Task: estimate the DFT-HSE06 result for chlorine on the sulfur site in a sheet of Mo2SSe2Te (on 1 of 6 sublattice sites) (remark: doubtful: it includes the strain energy of another functional's geometry).
Answer: substitutional energy 1.57 eV

Q: What does DFT-r2SCAN give for monoclinic O4STe (Cc)?
A: The computed largest gap near EF is 3.343 eV and the computed electronic gap between occupied and empty levels is 3.343 eV.

Q: What does DFT-HSE06 give for bromine on the selenium site (site 1 of 6) in monoclinic Cd2Se3TeZn2 (Cm) (on 1 of 12 sublattice sites) (remark: doubtful: it includes the strain energy of another functional's geometry)?
A: The substitutional energy is 1.28 eV.

Q: What does r²SCAN+D3(BJ) give for tetragonal Cu5Mo (P4/mmm)?
A: The electronic DOS in a window of about ±0.2 eV centered on the Fermi energy is 0.423 states/eV per atom.

Task: estimate the r²SCAN+D3(BJ) result for neutral tellurium on the palladium site (site 3 of 3) in trigonal Pd3Se2Te8Ti2 (P3m1) (45-atom host supercell, chemical potentials taken from the elemental phases).
Answer: defect formation energy 1.52 eV

Task: estimate the HISS result for a neutral N vacancy (3-fold site) in NaHCN2 (Pbcm) (40-atom cell).
Answer: computed largest gap near EF 3.404 eV, computed electronic gap between occupied and empty levels 3.404 eV, net spin magnetic moment per cell 1 μB and largest atomic spin magnetic moment 0.206 μB

Q: What does DFT-r2SCAN give for Ag2CuAsSe4 (C2)?
A: The cell parameter a is 8.444 angstrom, the b is 10.91 angstrom, the c is 5.971 angstrom, the ρ is 5.717 g/cm³, the average nearest-neighbour interatomic distance is 2.453 angstrom and the average nearest-neighbor distance around As (CN = 4) is 2.395 angstrom.

Q: What does DFT (LDA) give for a neutral germanium vacancy (site 1 of 3) in hexagonal Cr6Ge6Zr (P6/mmm) (39-atom host supercell, chemical potentials taken from the elemental phases) (remark: doubtful: it includes the strain energy of another functional's geometry)?
A: The defect formation energy is 3.04 eV.

Q: What does DFT (LDA) give for phosphorus on the arsenic site in tetragonal As2Cu9S12Sb (I-42m) (on 1 of 4 sublattice sites)?
A: The electronic DOS in a window of about ±0.4 eV centered on the Fermi energy is 0.243 states/eV per atom.

Task: estimate the DFT-HSE06 result for a neutral cadmium interstitial in tetragonal As2Cd2KRb (P4mm) (24-atom host supercell, chemical potentials taken from the elemental phases) (remark: doubtful: it includes the strain energy of another functional's geometry).
Answer: defect formation energy 2.52 eV

Q: What does r²SCAN+D3(BJ)-ATM+SOC give for Sb substituting for Te in AuCuTeSe3 (P21/m) (1 in 4) (remark: doubtful: it includes the strain energy of another functional's geometry)?
A: The substitutional energy is 0.64 eV.

Q: What does r²SCAN+D4+SOC give for monoclinic As3Fr8Hg2P (Pm) (remark: doubtful: it includes the strain energy of another functional's geometry)?
A: The mixing energy relative to Fr4HgP2 and Fr4HgAs2 in the R-3m structure is 0.411 meV/atom.

Task: estimate the DFT-r2SCAN result for neutral aluminum on the indium site in orthorhombic Al4GaIn2P7 (Imm2) (28-atom host supercell, chemical potentials taken from the elemental phases).
Answer: defect formation energy -0.78 eV

Task: estimate the DFT-HSE06 result for monoclinic Au2Ge3InMg3 (Cm).
Answer: computed band-gap energy 0.00 eV

Q: What does DFT-PBEsol give for Zn substituting for Si in Hf5Si3 (P63/mcm) (1 in 12)?
A: The substitutional energy is 1.70 eV.

Q: What does MGGAC give for hexagonal elemental iron (P6/mmm)?
A: The electronic DOS in a window of about ±0.4 eV centered on the Fermi energy is 0.774 states/eV per atom, the spin polarization near the Fermi level is -65.80 % and the largest atomic spin magnetic moment is 2.709 μB.
When Fe (γ (fcc)) is measured, the ordered moment is 0.7 μB (for Fe, precipitates in fcc copper, 1.5-4.6 K, neutron diffraction).

Task: estimate the r²SCAN+rVV10 result for titanium on the scandium site in tetragonal CMn2Sc2Si2 (I4/mmm) (on 1 of 10 sublattice sites) (remark: doubtful: it includes the strain energy of another functional's geometry).
Answer: substitutional energy 0.26 eV

Task: estimate the r²SCAN+SOC result for trigonal CsF6HgRb (P3m1) (remark: doubtful: the average over energy may be far from the value at the Fermi level itself, and can even change the other way).
Answer: electronic DOS in a window of about ±0.4 eV centered on the Fermi energy 0.603 states/eV per atom

Q: What does DFT-HSE06 give for monoclinic IrPdSi2 (010) (P21/m) (film 8.8 angstroms in thickness) (remark: doubtful: it includes the strain energy of another functional's geometry)?
A: The surface energy σ is 2.06 J m⁻².

Q: What does DFT-PBEsol give for orthorhombic Mo2NbW (100) (Immm) (film 7.9 angstroms in thickness)?
A: The work function φ is 4.04 eV.

Task: estimate the r²SCAN+D3(BJ) result for a sheet of CuNb2Se6 (C2/m) (2 layers).
Answer: computed band-gap energy 0.00 eV

Q: What does DFT-PBEsol give for tetragonal Ca3GaZn2 (110) (P4/mmm) (film 10.2 angstroms in thickness)?
A: The work function φ is 3.03 eV.

Task: estimate the DFT-PBEsol result for orthorhombic Ru2Ta3W (Imma).
Answer: θD from the mean sound velocity 341.3 K

Q: What does AM05 give for monoclinic CGe3Sn2 (Cm)?
A: The electronic DOS in a window of about ±0.4 eV centered on the Fermi energy is 0.160 states/eV per atom.

Q: What does r²SCAN+rVV10 give for a neutral indium vacancy in orthorhombic HfInMnS3 (Cmcm) (36-atom host supercell, chemical potentials taken from the elemental phases) (remark: not the ground state; doubtful: it includes the strain energy of another functional's geometry)?
A: The defect formation energy is -0.16 eV.

Q: What does DFT-r2SCAN give for TiVO4 (Pmma)?
A: The magnetization M is 0.17 μ_B/atom.

Q: What does DFT-HSE06 give for tin on the germanium site in rhombohedral GeSi11 (R3) (on 1 of 4 sublattice sites) (remark: doubtful: it includes the strain energy of another functional's geometry)?
A: The substitutional energy is 0.53 eV.

Task: estimate the PET-OMat-S (machine-learned potential) result for orthorhombic AlCHfZr2 (Cmc21).
Answer: ΔEf -0.63 eV/atom

Q: What does DFT (LDA) give for tetragonal AuBaNiSn2 (100) (P4/nmm) (film 7.0 angstroms in thickness) (remark: doubtful: it includes the strain energy of another functional's geometry)?
A: The surface energy σ is 0.92 J m⁻².

Q: What does r²SCAN+D3(BJ) give for zirconium on the scandium site in a sheet of ScSe2 (on 1 of 12 sublattice sites)?
A: The net spin magnetic moment per cell is 1 μB and the largest atomic spin magnetic moment is 0.356 μB.

Q: What does MACE-MPA-0 (machine-learned potential) give for Mg2PtSn (P4/mmm)?
A: The bulk elastic modulus is 60 GPa.

Q: What does DFT-r2SCAN give for mercury on the gold site in orthorhombic AgAuRhY (Pmmm) (on 1 of 8 sublattice sites)?
A: The cell parameter a is 4.031 angstrom, the b is 4.112 angstrom, the c is 4.414 angstrom, the avg. dopant–NN distance (12 neighbors) is 2.986 angstrom and the relative change in volume per atom is 0.798 %.